DFT results

1. ScRb3Sb2 (space group #72): r2SCAN+rVV10 conduction-band effective mass 0.84 m_e
2. AmCl3 (space group #176): DFT (r2SCAN) conduction-band effective mass 39.00 m_e
3. C11H12N4O3S (space group #2): r2SCAN+rVV10 conduction-band effective mass 5.70 m_e
4. MoNaRb2Cl6 (space group #225): r2SCAN+U+rVV10 conduction-band effective mass 1.10 m_e
5. Cd(NH2)I (space group Pmma): r2SCAN+rVV10 conduction-band effective mass 0.30 m_e
6. RbCeSe2 (space group P63/mmc): r2SCAN+rVV10 conduction-band effective mass 17.00 m_e
7. Ba4NaB10O18BrF2 (space group #14): DFT (r2SCAN) conduction-band effective mass 0.84 m_e
8. NaB6C6N12H30I (space group #148): r2SCAN+rVV10 conduction-band effective mass 1.50 m_e
9. Pb2ScPaS6 (space group R3): r2SCAN+rVV10 conduction-band effective mass 18.00 m_e
10. TaScS4 (space group #12): r2SCAN+rVV10 conduction-band effective mass 0.37 m_e
11. Y2CN3Cl (space group #65): DFT (r2SCAN) conduction-band effective mass 0.81 m_e
12. diamond (C): DFT (r2SCAN) conduction-band effective mass 0.39 m_e [experiment: electron mass = 0.386 m_e (diamond, single crystal, conductivity, time-resolved cyclotron resonance)]
13. SiTe2 (space group P21/c): r2SCAN+rVV10 conduction-band effective mass 0.47 m_e
14. Rb3MnGe2Br9 (space group P-3m1): r2SCAN+U+rVV10 conduction-band effective mass 0.34 m_e
15. C8H12N2O4 (space group P-1): r2SCAN+rVV10 conduction-band effective mass 7.40 m_e
16. C7H8BrNO2S (space group #14): r2SCAN+rVV10 conduction-band effective mass 4.90 m_e